Computed values

Task: estimate the PBEsol result for Ca1 Pd1 Sn4 (Cmcm).
Answer: computed band gap 0.00 eV

Q: What does PET-OMat-S (machine-learned potential) give for Al1 Co3 Ni4 (P2/m) (remark: without LO-TO splitting)?
A: The highest zone-center phonon frequency is 350 cm⁻¹.

Q: What does PBEsol give for Ge2Si3C2 (R3m)?
A: The density of states within about 0.4 eV of the Fermi level is 0.178 states/eV per atom.

Task: estimate the PBEsol result for Cr1 Pd6 Pt1 (P4/mmm).
Answer: density of states within about 0.2 eV of the Fermi level 1.449 states/eV per atom, spin polarisation near the Fermi level 38.16 %, shear modulus (Hill average) 71.30 GPa, Young's modulus (Hill average) 191.6 GPa, elastic constant C11 333.6 GPa and elastic constant C12 116.1 GPa

Q: What does r2SCAN+D3(BJ) give for C30H12O4 (P-1) (remark: doubtful)?
A: The hole mass (harmonic mean over directions) is 2.042 m_e.

Q: What does PET-OMAD-S+D3(BJ) (machine-learned potential) give for Br1 I1 N2 Sn2 (Pmm2) (remark: without LO-TO splitting)?
A: The highest zone-center phonon frequency is 754 cm⁻¹.

Q: What does r2SCAN give for Pd1 Sb3 Ta2 (P-4m2) (constrained to the Hf2PdSb3 lattice)?
A: The density of states within about 0.2 eV of the Fermi level is 0.703 states/eV per atom, the shear modulus (Hill average) is 45.72 GPa, the Young's modulus (Hill average) is 118.1 GPa, the elastic constant C11 is 134.1 GPa, the elastic constant C12 is 73.18 GPa and the elastic constant C13 is 66.74 GPa.

Q: What does PBEsol give for Ca2 O6 Sb1 Y1 (Fm-3m)?
A: The formation energy is -2.63 eV per atom.

Q: What does LDA give for Al1 Mo5 W4 (P4/mmm)?
A: The volume is 15.2 Å³ per atom.

Q: What does LDA give for Au5 Ca1 (P6/mmm)?
A: The computed band gap is 0.00 eV.
In experiments on Au5 Ca1 (AuBe5 type, F-43m), the band gap is 0 eV (a metal, no gap).

Task: estimate the r2SCAN result for C5 Hf1 Ti4 (R-3m) (under uniaxial strain of -1.5% in the [11-20] direction).
Answer: lattice constant c 38.14 Å, density 6.770 g/cm³, mean distance to the nearest neighbour 2.179 Å, shortest distance from Ti to its first shell of neighbours 2.171 Å, longest distance from Ti to its first shell of neighbours 2.192 Å and mean transverse strain 0.301 %

Q: What does r2SCAN give for Mg2La2Sb2P (I4/mmm)?
A: The density is 5.093 g/cm³, the mean distance to the nearest neighbour is 2.799 Å, the lattice constant a is 4.788 Å, the lattice constant c is 17.09 Å and the mean distance from the P site to its 6 nearest neighbours is 2.552 Å.

Q: What does PET-OMAD-S (machine-learned potential) give for SrLaAgSTe2 (Cmcm)?
A: The lowest optical phonon at the zone centre (negative if imaginary) is 45.90 cm⁻¹.

Q: What does HSEsol+SOC give for Au8 In2 Pb1 Sb4 Sn1 (Cmmm) (under +3% shear between [100] and [010])?
A: The computed band gap is 0.00 eV.

Task: estimate the TPSS result for LiAuH2S2 (Pm).
Answer: computed smallest direct gap 0.875 eV

Task: estimate the PBEsol+DMFT result for Co8 Nb3 Pt1 (P3m1) (at 12 GPa).
Answer: largest lasting moment of a d shell in the paramagnet 0.425 μB, largest instantaneous moment of a d shell 1.746 μB and mass enhancement of the quasiparticles 1.538

Task: estimate the HSE06 result for Ag1 Sc1 Se2 (P3m1).
Answer: computed smallest direct gap 2.574 eV and hole mass (harmonic mean over directions) 0.339 m_e

Task: estimate the LDA result for Au1 Ru1 Ta4 (P4/mmm) (remark: doubtful: it includes the strain energy of another functional's geometry).
Answer: formation energy -0.05 eV per atom

Q: What does HSE06 give for Ni7SnAl4 (P-3m1)?
A: The density of states within about 0.4 eV of the Fermi level is 0.329 states/eV per atom.

Task: estimate the r2SCAN result for Al1 Co3 Mn2 (Cmmm).
Answer: net magnetic moment 1.35 μB per atom

Q: What does HSE06 give for CdCr2VO6 (R3)?
A: The largest spin moment on one atom is 2.898 μB.

Q: What does LDA give for As1 B2 Sb1 (R3m)?
A: The volume is 15.4 Å³ per atom.

Task: estimate the HSE06 result for Zn2HgS2Te (I-4m2) (at 3 GPa).
Answer: change in volume -4.514 %

Task: estimate the PBEsol result for Cu2CoGeSe4 (I-42m) (remark: not the ground state).
Answer: computed band gap 0.00 eV